DFT results

DFT-HSE06 run on MgZn2SSe2 [I-4m2] finished: calculated E_g^dir = 2.983 eV
DFT-PBEsol run on Hf2NbAl [P4/mmm] finished: lowest zone-centre optic mode frequency (negative when imaginary) = 127.4 cm^-1
DFT-HSE06 run on HfTaB4 [Pmmm] finished: average volume per atom = 9.4 Å3/atom
DFT-r2SCAN run on MgCd2ZnSTe3 [Amm2] finished: average volume per atom = 30.5 Å3/atom
PET-OMat-S (machine-learned potential) run on Na2HgSiSe4 [I-42m] finished: incompressibility = 25 GPa
PET-MAD-S 1.6 (machine-learned potential) run on Ta2Sn [I4/mmm] (remark: without LO-TO splitting) finished: ω_max(Γ) = 177 cm^-1
PET-OMat-S (machine-learned potential) run on V8NiPd2Pt [C2/m] finished: Voigt–Reuss–Hill shear modulus = 60.58 GPa, Young's modulus (Voigt–Reuss–Hill average) = 164.8 GPa, highest Γ-point phonon frequency of the simulation cell = 299.8 cm^-1, mixing energy relative to V4NiPd and V4PdPt in the Cmmm structure = 5.511 meV per atom, Voigt-Reuss-Hill Poisson ratio ν_VRH = 0.360, longitudinal acoustic velocity (polycrystalline average) = 5.590 km/s
DFT-PBEsol run on Mg4HgZnO6 [P-3m1] finished: effective mass of electrons = 0.39 mₑ
DFT-PBEsol run on IrPt3 [P4/mmm] finished: average volume per atom = 14.8 Å3/atom
BLYP run on Ca2HgP2 [I4/mmm] finished: effective mass of electrons = 0.61 mₑ
DFT-PBEsol run on SrCaTi2N4 [P4mm] (remark: doubtful) finished: effective mass of electrons = 0.22 mₑ
RS-DDH run on KTlPdClBr3 [Pm] finished: calculated energy gap = 3.58 eV
DFT-r2SCAN run on In5PAs3Sb [Imm2] (remark: without LO-TO splitting) finished: ω_max(Γ) = 297 cm^-1
DFT-HSE06 run on CaCu4Bi2 [R-3m] finished: DOS near E_F (about ±0.2 eV) = 0.169 states/eV per atom
DFT-PBEsol run on Be2Cd2ZnHgS6 [Cm], strained +2.25% in shear between [100] and [010] (remark: doubtful) finished: total (electronic + ionic) dielectric constant = 10.9
MACE-MPA-0 (machine-learned potential) run on SrAuZn2Ga [I4mm] finished: formation energy per atom = -0.44 eV/atom